r2SCAN+rVV10 predicts that orthorhombic Cu3VS3 [Cmm2] has a volume of 18 Å³ per atom.
r2SCAN+rVV10 predicts that monoclinic Ti2S3 [C2/m] has a volume of 17 Å³ per atom.
r²SCAN gives tetragonal K2Na3B3 [P4/mmm] a formation energy of 0.0 eV per atom.
r2SCAN+rVV10 predicts that Ag2TiNbS4 [Pc] has a net magnetic moment of 0.0 μB per atom.
derived from the RPA on formation and cohesion (on r2SCAN's orbitals) gives CuS2 [Pnma] a formation energy per S atom by the RPA of -0.18 eV.
r²SCAN gives ZnVN2 [I-42d] a volume of 11 Å³ per atom.
HSE gives hexagonal Cs3OsO6 [P63/mmc] a calculated band gap of 2.5 eV.
r²SCAN predicts that orthorhombic MoMnCo2 [Cmcm] has a largest atomic moment of 3.50 μB, a magnetisation of 1.57 T, a size of the spin polarisation at Fermi level of 50 % and a lead of parallel spins over the best other order of 56 meV per magnetic atom.